wurtzite AlN(0001) thin-film capacitor with its top and bottom Cr(111) electrodes shorted together, 8 cation planes thick, bcc Cr strained to fit the film, abrupt single-domain model, planes counted from the interface that the polarization points away from by r2SCAN+rVV10 (remark: not checked against measurements; an electrode reconstructed) → mean cation Bader charge in cation plane 7 2.39 e, mean cation Bader charge in cation plane 8 2.05 e
MFM capacitor at V = 0 (film: Pca21 Hf₀.₅Zr₀.₅O₂ (001), both electrodes: TaN (111) with Ta termination), 8 cation planes thick, ordered alloy, rock-salt TaN strained to fit the film, abrupt single-domain model, polarization counted from cubic fluorite, with 1/2 N added for each outermost cation at its top interface, polarized away from the top interface, planes counted from the interface that the polarization points away from by r2SCAN+rVV10 (remark: not checked against measurements; an electrode reconstructed) → mean cation Bader charge in cation plane 7 2.66 e, mean cation Bader charge in cation plane 8 2.16 e
MFM capacitor at V = 0 (film: Pca21 Hf₀.₅Zr₀.₅O₂ (001), both electrodes: TiN (111) with N termination), 8 cation planes thick, ordered alloy, rock-salt TiN strained to fit the film, abrupt single-domain model, polarization counted from cubic fluorite, with 1 O added for each outermost cation at its top interface, polarized away from the top interface, planes counted from the interface that the polarization points away from by r2SCAN+rVV10 (remark: not checked against measurements; an electrode reconstructed) → mean cation Bader charge in cation plane 7 2.67 e, mean cation Bader charge in cation plane 8 2.60 e